rev-vdW-DF2 predicts that loss of a C atom from CH3C(C)O* to the Ru(0001) surface, leaving CH3CO* + C* has a C-C distance in the transition state (breaking bond) of 1.92 Å, a magnitude of the transition state's imaginary frequency (rigid slab) of 341 cm-1, a net Bader charge on the adsorbate in the transition state of -0.87 e and a zero-point correction to the forward barrier of -0.04 eV.
rev-vdW-DF2 predicts that the elementary step cyclo[C(CO)CHCHCHCH]* → cyclo[CCHCHCHCH]* + CO* over Rh(211) has a C-C distance in the transition state (breaking bond) of 1.75 Å, a magnitude of the transition state's imaginary frequency (rigid slab) of 351 cm-1, a net Bader charge on the adsorbate in the transition state of -0.38 e and a zero-point correction to the forward barrier of -0.06 eV.
rev-vdW-DF2 predicts that the reaction CCN* → CN* + C* on Ir(111) has a C-C distance in the transition state (breaking bond) of 1.83 Å, a magnitude of the transition state's imaginary frequency (rigid slab) of 312 cm-1, a net Bader charge on the adsorbate in the transition state of -0.65 e and a zero-point correction to the forward barrier of -0.06 eV.